Computed values

We ran DFT-r2SCAN on InNbS₂ in P6̄m2 and found that its magnetic moment is 0.00 μB per atom.